DFT results

the (21-33) twin boundary in WC-type TaN
functional: DFT (r2SCAN)
remark: a lower structure may exist
shortest N-N distance: 2.76 Å
shortest N-Ta distance: 1.99 Å
shortest Ta-Ta distance: 2.65 Å

the Σ75 (7-51)[11-2] symmetric tilt grain boundary in rock-salt TiN
functional: DFT (r2SCAN)
shortest N-N distance: 2.47 Å
shortest N-Ti distance: 1.90 Å
shortest Ti-Ti distance: 2.77 Å

Σ5 (001) twist grain boundary in rock-salt ZrN
functional: DFT (r2SCAN)
shortest N-N distance: 2.89 Å
shortest N-Zr distance: 2.09 Å
shortest Zr-Zr distance: 3.00 Å